Simulation summary

At the harmonic transition-state theory on r²SCAN+rVV10//rev-vdW-DF2 level, the reaction Ru(cymene)(chd)* → Ru(cyclo[C(CH(CH3)2)CHCHC(CH2)CHCH])(chd)* + H* on Ru(0001) precovered with 3.8 NH per nm² (1.59 nm² cell, chd: 1,3-cyclohexadiene, cymene: p-cymene) (remark: the same calculation in rev-vdW-DF2 missed its lab check on clean surfaces' barriers; may be too fast, as any rise to the separated fragments isn't counted) shows a log10 of the forward rate constant in s⁻¹ (200 °C) of 12.5, a log10 of the forward rate constant in s⁻¹ (300 °C) of 12.5 and a log10 of the forward rate constant in s⁻¹ (400 °C) of 12.5. At the harmonic transition-state theory on optB88-vdW//rev-vdW-DF2 level, the reaction SiIN(CH3)2* → N(CH3)2* + SiI* on Si-terminated TaSi2(10-12) (remark: the same calculation in rev-vdW-DF2 missed its lab check on barriers) shows a log10 of the forward rate constant in s⁻¹ (200 °C) of 9.0, a log10 of the forward rate constant in s⁻¹ (300 °C) of 9.8, a log10 of the forward rate constant in s⁻¹ (400 °C) of 10.4 and a log10 of the backward rate constant in s⁻¹ (300 °C, per site at unit coverages) of 7.9. According to harmonic transition-state theory on RPBE//rev-vdW-DF2, the dissociation step *Mo(C6H6)(CO) → *Mo(CO) + *C6H6 on O/Mo(110) with 8.0 O atoms per nm² already on the surface (1.12 nm² of surface per periodic cell) (remark: the layer rearranges into a higher form than its reference, and a lower one may exist; the barrier may be too high, as the path starts above the reactants' lowest state; only an estimate, as no saddle converged) has a log10 of the forward rate constant in s⁻¹ (200 °C) of -12.6, a log10 of the forward rate constant in s⁻¹ (300 °C) of -8.1, a log10 of the forward rate constant in s⁻¹ (400 °C) of -5.0 and a log10 of the backward rate constant in s⁻¹ (300 °C, per site at unit coverages) of 2.4. According to harmonic transition-state theory on rev-vdW-DF2, the Cu(111)-mediated cleavage BH2OCH(CH2N(CH3)2)(CH3)_ads → dmap_ads + BH2_ads (dmap: 1-dimethylamino-2-propoxide) (remark: this method missed its lab check on barriers) has a log10 of the forward rate constant in s⁻¹ (200 °C) of 0.8, a log10 of the forward rate constant in s⁻¹ (300 °C) of 2.9, a log10 of the forward rate constant in s⁻¹ (400 °C) of 4.4, a log10 of the backward rate constant in s⁻¹ (300 °C, per site at unit coverages) of 9.7 and a log10 of the reaction probability per collision from the gas (300 °C) of -9.2.